DFT results

Task: estimate the r²SCAN+rVV10 result for a hexagonal wurtzite AlN(0001) slab between the Si-terminated (111) surfaces of two NiSi2 electrodes shorted together (8 cation planes thick, fluorite-type NiSi2 strained to fit the film, abrupt single-domain model, planes counted from the interface that the polarization points away from) (remark: not checked against measurements; the electrode is strained by up to 5.8%; an electrode reconstructed).
Answer: average cation charge from Bader analysis in cation layer 1 2.39 e, average cation charge from Bader analysis in cation layer 2 2.40 e, average cation charge from Bader analysis in cation layer 3 2.40 e, average cation charge from Bader analysis in cation layer 4 2.40 e, average cation charge from Bader analysis in cation layer 5 2.40 e and average cation charge from Bader analysis in cation layer 6 2.40 e

Q: What does r²SCAN+rVV10 give for a short-circuited V(001)/KNbO3(001)/V(001) capacitor with a tetragonal P4mm film (17 cation planes thick, ending in NbO2, bcc V strained to fit the film, abrupt single-domain model, planes counted from the interface that the polarization points away from) (remark: not checked against measurements; the electrode is strained by up to 5.8%)?
A: The average cation charge from Bader analysis in cation layer 1 is 2.31 e, the average cation charge from Bader analysis in cation layer 2 is 0.83 e, the average cation charge from Bader analysis in cation layer 3 is 2.85 e, the average cation charge from Bader analysis in cation layer 4 is 0.83 e, the average cation charge from Bader analysis in cation layer 5 is 2.86 e and the average cation charge from Bader analysis in cation layer 6 is 0.83 e.

Task: estimate the r²SCAN+rVV10 result for a short-circuited thin-film capacitor of (001)-oriented P4mm BaTiO3 contacted by the SrO planes of two SrRuO3(001) electrodes (17 cation planes thick, ending in TiO2, cubic perovskite SrRuO3 strained to fit the film, abrupt single-domain model, with Hf in place of all the outermost cations at its top interface, polarized away from the top interface, planes counted from the interface that the polarization points away from) (remark: not checked against measurements).
Answer: average cation charge from Bader analysis in cation layer 1 2.58 e, average cation charge from Bader analysis in cation layer 2 1.54 e, average cation charge from Bader analysis in cation layer 3 2.30 e, average cation charge from Bader analysis in cation layer 4 1.56 e, average cation charge from Bader analysis in cation layer 5 2.30 e and average cation charge from Bader analysis in cation layer 6 1.56 e

Task: estimate the r²SCAN+rVV10 result for a ferroelectric Pca2_1 Hf0.5Zr0.5O2(001) film sandwiched between Hf-terminated HfN(111) electrodes under short-circuit conditions (8 cation planes thick, ordered alloy, rock-salt HfN strained to fit the film, abrupt single-domain model, polarization counted from cubic fluorite, planes counted from the interface that the polarization points away from) (remark: not checked against measurements; the electrode is strained by up to 5.3%; the film became distorted at an interface).
Answer: average cation charge from Bader analysis in cation layer 1 2.26 e, average cation charge from Bader analysis in cation layer 2 2.67 e, average cation charge from Bader analysis in cation layer 3 2.67 e, average cation charge from Bader analysis in cation layer 4 2.67 e, average cation charge from Bader analysis in cation layer 5 2.67 e and average cation charge from Bader analysis in cation layer 6 2.63 e

Task: estimate the r²SCAN+rVV10 result for a short-circuited Al(001)/BaTiO3(001)/Al(001) capacitor with a tetragonal P4mm film (17 cation planes thick, ending in TiO2, fcc Al strained to fit the film, abrupt single-domain model, planes counted from the interface that the polarization points away from) (remark: not checked against measurements).
Answer: average cation charge from Bader analysis in cation layer 1 2.02 e, average cation charge from Bader analysis in cation layer 2 1.56 e, average cation charge from Bader analysis in cation layer 3 2.26 e, average cation charge from Bader analysis in cation layer 4 1.56 e, average cation charge from Bader analysis in cation layer 5 2.28 e and average cation charge from Bader analysis in cation layer 6 1.56 e

Q: What does r²SCAN+rVV10 give for a hexagonal wurtzite Al0.75Y0.25N(0001) slab between the Si-terminated (111) surfaces of two NiSi2 electrodes shorted together (8 cation planes thick, ordered alloy with zigzag chains of the rarer cation, fluorite-type NiSi2 strained to fit the film, abrupt single-domain model, planes counted from the interface that the polarization points away from) (remark: not checked against measurements)?
A: The average cation charge from Bader analysis in cation layer 1 is 2.28 e, the average cation charge from Bader analysis in cation layer 2 is 2.28 e, the average cation charge from Bader analysis in cation layer 3 is 2.28 e, the average cation charge from Bader analysis in cation layer 4 is 2.28 e, the average cation charge from Bader analysis in cation layer 5 is 2.28 e and the average cation charge from Bader analysis in cation layer 6 is 2.28 e.

Q: What does r²SCAN+rVV10 give for a shorted capacitor of wurtzite AlN (0001) between W(111) electrodes (8 cation planes thick, bcc W strained to fit the film, abrupt single-domain model, planes counted from the interface that the polarization points away from) (remark: not checked against measurements)?
A: The average cation charge from Bader analysis in cation layer 1 is 2.39 e, the average cation charge from Bader analysis in cation layer 2 is 2.40 e, the average cation charge from Bader analysis in cation layer 3 is 2.40 e, the average cation charge from Bader analysis in cation layer 4 is 2.40 e, the average cation charge from Bader analysis in cation layer 5 is 2.40 e and the average cation charge from Bader analysis in cation layer 6 is 2.40 e.

Q: What does r²SCAN+rVV10 give for a short-circuited Ni(001)/Hf0.5Zr0.5O2(001)/Ni(001) capacitor with the film in the ferroelectric Pca2_1 phase (thickness: 8 cation planes, alloy: ordered, electrodes: fcc Ni strained to the film, model: abrupt single-domain, P reference: cubic fluorite, plane numbering: along P) (remark: not checked against measurements)?
A: The average cation charge from Bader analysis in cation layer 1 is 2.58 e, the average cation charge from Bader analysis in cation layer 2 is 2.67 e, the average cation charge from Bader analysis in cation layer 3 is 2.67 e, the average cation charge from Bader analysis in cation layer 4 is 2.67 e, the average cation charge from Bader analysis in cation layer 5 is 2.67 e and the average cation charge from Bader analysis in cation layer 6 is 2.67 e.

Q: What does r²SCAN+rVV10 give for a ferroelectric Pca2_1 HfO2(001) film sandwiched between O-terminated RuO2(100) electrodes under short-circuit conditions (8 cation planes thick, rutile RuO2 strained to fit the film, abrupt single-domain model, polarization counted from cubic fluorite, planes counted from the interface that the polarization points away from) (remark: not checked against measurements; an electrode reconstructed)?
A: The average cation charge from Bader analysis in cation layer 1 is 2.64 e, the average cation charge from Bader analysis in cation layer 2 is 2.66 e, the average cation charge from Bader analysis in cation layer 3 is 2.66 e, the average cation charge from Bader analysis in cation layer 4 is 2.66 e, the average cation charge from Bader analysis in cation layer 5 is 2.66 e and the average cation charge from Bader analysis in cation layer 6 is 2.65 e.

Q: What does r²SCAN+rVV10 give for a short-circuited thin-film capacitor of (001)-oriented P4mm PbTiO3 contacted by the SrO planes of two SrRuO3(001) electrodes (17 cation planes thick, ending in TiO2, cubic perovskite SrRuO3 strained to fit the film, abrupt single-domain model, with Zr in place of all the outermost cations at its top interface, polarized toward the top interface, planes counted from the interface that the polarization points away from) (remark: not checked against measurements)?
A: The average cation charge from Bader analysis in cation layer 1 is 2.30 e, the average cation charge from Bader analysis in cation layer 2 is 1.44 e, the average cation charge from Bader analysis in cation layer 3 is 2.31 e, the average cation charge from Bader analysis in cation layer 4 is 1.44 e, the average cation charge from Bader analysis in cation layer 5 is 2.31 e and the average cation charge from Bader analysis in cation layer 6 is 1.44 e.

Task: estimate the r²SCAN+rVV10 result for a short-circuited thin-film capacitor of (001)-oriented P4mm PbZr0.5Ti0.5O3 contacted by the MoO2 planes of two SrMoO3(001) electrodes (17 cation planes thick, ending in PbO, ordered alloy, cubic perovskite SrMoO3 strained to fit the film, abrupt single-domain model, planes counted from the interface that the polarization points away from) (remark: not checked against measurements).
Answer: average cation charge from Bader analysis in cation layer 1 1.43 e, average cation charge from Bader analysis in cation layer 2 2.46 e, average cation charge from Bader analysis in cation layer 3 1.40 e, average cation charge from Bader analysis in cation layer 4 2.46 e, average cation charge from Bader analysis in cation layer 5 1.40 e and average cation charge from Bader analysis in cation layer 6 2.46 e

Task: estimate the r²SCAN+rVV10 result for a short-circuited Ir(001)/BaTiO3(001)/Ir(001) capacitor with a tetragonal P4mm film (16 cation planes thick, ending in TiO2 below and BaO above, fcc Ir strained to fit the film, abrupt single-domain model, polarized away from the top interface, planes counted from the interface that the polarization points away from) (remark: not checked against measurements).
Answer: average cation charge from Bader analysis in cation layer 1 1.47 e, average cation charge from Bader analysis in cation layer 2 2.26 e, average cation charge from Bader analysis in cation layer 3 1.56 e, average cation charge from Bader analysis in cation layer 4 2.29 e, average cation charge from Bader analysis in cation layer 5 1.56 e and average cation charge from Bader analysis in cation layer 6 2.29 e